Simulation summary

crystal  method  remark  surface-diffusion hop rate per path, lowest-barrier direction, 25 °C [s⁻¹]  surface-diffusion hop rate per path, lowest-barrier direction, 100 °C [s⁻¹]  surface-diffusion hop rate per path, lowest-barrier direction, 250 °C [s⁻¹]  surface-diffusion hop rate per path, lowest-barrier direction, 400 °C [s⁻¹]
single B atom adsorbed on Ta(110)  transition-state theory on RPBE with r²SCAN+rVV10's prefactor  the same calculation in r2SCAN+rVV10 missed its lab check on barriers  7.6e-06  0.032  430  85000
single Zr atom adsorbed on Cu(110)  transition-state theory on RPBE with r²SCAN+rVV10's prefactor  the same calculation in r2SCAN+rVV10 missed its lab check on barriers; the adatom is metastable, as it's lower once it enters or rearranges the surface; only a scale, as the barrier is under 3 kT  4.8e+11  6.2e+11  8.3e+11  9.8e+11